First-principles data

According to PBE0-D3(BJ), the gas-phase reaction TiCp(NMe2)3 + H2O → TiCp(NMe2)2(OH) + HNMe2 has a magnitude of the imaginary frequency at the transition state of 556 1/cm, a r‡(O···H), breaking of 1.122 angstrom, a r‡(Ti···N), breaking of 2.175 angstrom, a transition-state N-H bond length (bond being formed) of 1.366 angstrom and a transition-state Ti-O bond length (bond being formed) of 2.339 angstrom.
At the PBE0-D3(BJ) level, the gas-phase reaction ZrCl3(NHEt) → ZrCl3(NH2) + C2H4 shows a magnitude of the imaginary frequency at the transition state of 1813 1/cm, a r‡(C···H), breaking of 1.305 angstrom, a r‡(N···C), breaking of 2.198 angstrom and a transition-state N-H bond length (bond being formed) of 1.496 angstrom.
At the PBE0-D3(BJ) level, the gas-phase reaction Ti(NHtBu)(OMe)3 → Ti(NH2)(OMe)3 + Me2C=CH2 shows a magnitude of the imaginary frequency at the transition state of 842 1/cm, a r‡(C···H), breaking of 1.737 angstrom, a r‡(N···C), breaking of 1.590 angstrom and a transition-state N-H bond length (bond being formed) of 1.121 angstrom.
At the PBE0-D3(BJ) level, the gas-phase reaction SnMe(NMe2)3 + H2O → Sn(NMe2)3(OH) + CH4 shows a magnitude of the imaginary frequency at the transition state of 1372 1/cm, a r‡(O···H), breaking of 1.214 angstrom, a r‡(Sn···C), breaking of 2.488 angstrom, a transition-state C-H bond length (bond being formed) of 1.409 angstrom and a transition-state Sn-O bond length (bond being formed) of 2.184 angstrom.